Simulation summary

amorphous InGaZnO4 with a low mass density of 5.24 g cm⁻³, In atom (bonded to 5 O; 2.75 Å from the defect) at interstitial H (charge +1; as a hydroxyl; nearest metals Zn at 2.5 Å, Zn at 2.6 Å, Zn at 2.6 Å, In at 2.7 Å and In at 3.2 Å); HSE06 on r2SCAN geometries (remark: such values missed their lab check, which had only other elements; a learned potential made the glass; includes a lasting rearrangement of the glass); ¹¹⁵In C_Q: 252 MHz